With r²SCAN, we obtain for orthorhombic AgPd4Rh (No. 70) a Rh local moment of 1.22 μB and an Ag local moment of 0.04 μB.

With r2SCAN+U, we obtain for monoclinic Ta10NiBa4O30 (No. 5) a Ni local moment of 1.71 μB.